## wurtzite AlN (P63mc), vacancy of Al next to a vacancy of N, charge +3, spin 3/2, about Cs symmetry, nucleus: Al with 4 N at 1.87 to 1.89 Å, 1.89 Å from the atom with the most spin, mean of 2 alike, the lower in isotropic coupling's size of 2 such
r2SCAN on HSE06 geometries results
remark: a state with opposed spins is lower; the ground state is unsure; the isotropic part lacks core polarization
a_iso(²⁷Al): -9.62 MHz
²⁷Al anisotropic hyperfine constant b (A∥ = a + 2b): 0.26 MHz

## α-aluminum oxide, silicon atom occupying an aluminum lattice site (Si_{Al}), charge 0, spin 1/2, about C3 symmetry, nucleus: Al with 6 O at 1.92 Å, 2.81 Å from the atom with the most spin
DD-PBE0 on HSE06 geometries results
remark: this charge is never the stable one; the isotropic part lacks core polarization
a_iso(²⁷Al): -10.0 MHz
²⁷Al anisotropic hyperfine constant b (A∥ = a + 2b): 0.82 MHz